Simulation summary

Task: estimate the DFT-r2SCAN result for tetragonal V<sub>2</sub>SF<sub>4</sub> (space group P4/nmm).
Answer: largest atomic moment 1.47 μB, magnetisation 0.00 T and lead of parallel spins over the best other order -8 meV per magnetic atom